First-principles data

Crystal	Case	Method	Remark	Bader charge of Ti (ground state) [e]	Bader charge of Ti (with the core hole, counting its charge) [e]
hydroxylated anatase TiO2(001), with 4.7 terminal OH per nm²	surface Ti atom (bonded to 5 O, and to S of the adsorbate; 1.6 Å below the adsorbate-free surface's top heavy atom) beside intact adsorbed MeSH, coverage 0.78 per nm²	r²SCAN on r²SCAN+rVV10 geometries	the real surface's full reconstruction is left out	2.29	2.07
clean Ti(0001)	surface Ti atom (bonded to H and 9 Ti, and to 2 O of the adsorbate; 0.1 Å below the adsorbate-free surface's top heavy atom) beside reacted HCOOH (split into CHO2 (on Ti) and H (on Ti)), surface concentration Γ = 0.84 nm⁻²	r²SCAN on r²SCAN+rVV10 geometries	other products may be lower	0.39	-0.13